DFT results

Crystal	Space group	Functional	Unit cell dimension a [Å]	Cell length b [Å]	Unit cell dimension c [Å]	Density ρ [g cm⁻³]	Average nearest-neighbor distance ⟨d_NN⟩ [Å]	Angle between the a and c axes of the conventional cell [degrees]
Ag-Zn-Ga compound Ag2Zn3Ga2	C2/m	r2SCAN	8.593	3.843	6.833	8.122	2.665	92.44